First-principles data

Within HSE06, V_Ni^× in Ni1 Ti2 (I4/mcm, no. 140) (24-atom cell, Ni-rich) (remark: doubtful: it includes the strain energy of another functional's geometry) is found to have an E_form of 2.09 eV.
N substituting for O (site 2 of 3) in Sr3Cu2O5 (Immm) (1 in 25) was studied in PBEsol, where its DOS near E_F (about ±0.4 eV) equals 0.251 states/eV per atom.
Bi_Pb (site 2 of 2) in O6 Pb2 Sn1 Ti1 (R3, no. 146) (1 in 8) was studied in PBEsol, where its substitution energy E_sub equals 1.44 eV.
NaSmTe2 (R-3m) was studied in r2SCAN (remark: doubtful: the cell isn't fully relaxed), where its DOS near E_F (about ±0.2 eV) equals 0.709 states/eV per atom, its avg. Fermi velocity v_F equals 1.566 10⁵ m/s, its degree of spin polarisation around E_F equals 78.98 % and its maximum atom-resolved spin moment equals 5.149 μ_B.
Fe3 Mn3 Ni2 Pt2 (P4mm, no. 99) was studied in PBEsol, where its DOS near E_F (about ±0.4 eV) equals 0.979 states/eV per atom, its degree of spin polarisation around E_F equals -7.54 % and its maximum atom-resolved spin moment equals 3.510 μ_B.
The (100) surface of NaNpCO5 (Pmn21) (4.9 Å film) was studied in PBEsol, where its ionization energy equals 3.41 eV.
Within PBEsol, Pd_Ag (next to 5 Ag and 7 Al) in Ag4 Al5 (C2/m, no. 12) (1 in 12) (remark: doubtful) is found to have a substitution energy E_sub of -1.61 eV.
Cu_Ni in Ni1 Y2 Zn1 (Fm-3m, no. 225) (12.5% Cu) was studied in PBEsol, where its DOS near E_F (about ±0.4 eV) equals 0.726 states/eV per atom.
Within r2SCAN+SOC, the (100) facet of Ce1 Ru1 Si3 (I4mm, no. 107) (4.1 Å film) is found to have a vacuum work function of 4.28 eV.
BaMg2AgZn (I4mm) was studied in PET-MAD-S 1.6 (machine-learned potential), where its E_form equals -0.21 eV per atom.
V_Ir^× (site 2 of 3) in Fe1 Ir5 (Cmmm, no. 65) (48-atom cell) was studied in mBEEF, where its DOS near E_F (about ±0.4 eV) equals 0.986 states/eV per atom, its degree of spin polarisation around E_F equals 2.31 %, its total magnetic moment per cell equals 0.774 μ_B and its maximum atom-resolved spin moment equals 3.281 μ_B.
Within PBEsol+SOC, the (110) facet of Cd1 Cu2 Nd2 (Cmmm, no. 65) (4.0 Å film) (remark: doubtful: differences from other cells or methods may come from unequal k-meshes, smearings or other settings) is found to have a DOS near E_F (about ±0.2 eV) of 2.595 states/eV per atom and a maximum absolute local orbital moment of 2.424 μ_B.
A (110) thin film of Ca5 Ge1 Zn4 (about 10 Å thick (on the ordered crystal's own axes)) was studied in mBEEF, where its vacuum work function equals 3.20 eV.
Within HSE06@PBE, the (11-20) facet of Hg1 Te3 Zn2 (P3m1, no. 156) (4.4 Å film) is found to have a calculated direct gap E_g,dir of 2.629 eV.
Mg_Zn (next to 8 Ca) in Au1 Ca6 Zn5 (C2/m, no. 12) (1 in 15) was studied in r2SCAN, where its substitution energy E_sub equals 0.42 eV.
Within r2SCAN-L, Sc5Ru4Rh (P4/mmm) (remark: doubtful: it includes the strain energy of another functional's geometry) is found to have an E_form of -0.66 eV per atom.
Al4 As7 Ga3 (Imm2, no. 44) was studied in r2SCAN, where its cell length a equals 4.016 angstrom, its lattice parameter b equals 28.06 angstrom and its c-axis lattice parameter equals 5.673 angstrom.
Within r2SCAN, ordered CaY2Al0.5Ga0.5O (I4/mmm, no. 139) is found to have a bulk modulus K of 79 GPa.
Within r2SCAN, Zr_Lu (site 2 of 2) in ordered LuTa0.5Nb0.5O4 (P2, no. 3) (1 in 4) is found to have a cell length a of 5.055 angstrom, a lattice parameter b of 5.318 angstrom, a c-axis lattice parameter of 5.214 angstrom, a mean distance between the dopant and its 8 nearest neighbours of 2.227 angstrom and a per-atom volume change ΔV/V_0 of -1.696 %.
Within r2SCAN, Ti_Hf^× in ordered Hf0.5Ti0.5N (P63/mmc, no. 194) (32-atom cell) is found to have a DOS near E_F (about ±0.4 eV) of 0.178 states/eV per atom.
Within HSE06, Ga substituting for Zn (site 2 of 3) in Ca5Zn3 (Fmmm) (1 in 12) is found to have a substitution energy E_sub of -0.45 eV.
Within HSE06, a (010) thin film of Ir2 Pt1 (about 12 Å thick) is found to have a calculated E_g of 0.00 eV.
MgCd3Sn2O8 (Pm) was studied in HSE06, where its calculated largest spacing between adjacent energy levels near the Fermi level equals 2.568 eV and its calculated occupied-unoccupied gap equals 2.568 eV.
Within HSE06, Cr1 Cs1 Se2 (R-3m, no. 166) (remark: doubtful: it includes the strain energy of another functional's geometry) is found to have an E_form of -1.03 eV per atom.